Calculated properties

When C12H14CuN4O5 in C2, monoclinic is calculated with r2SCAN+rVV10, the average on-site harmonic force constant for copper is 211 N/m, the average on-site harmonic force constant for carbon is 823 N/m, the average on-site harmonic force constant for oxygen is 449 N/m, the average on-site harmonic force constant for nitrogen is 751 N/m and the average on-site harmonic force constant for hydrogen is 245 N/m.